We ran r2SCAN+SOC on Ga on the Ge site (GaGe) (next to 4 Ni, 1 Pd and 4 Pt) in Ni<sub>2</sub>PtPdGe<sub>2</sub> (space group #99) (1 out of 8) and found that its DOS within ~0.4 eV of E<sub>F</sub> is 0.217 states/eV per atom.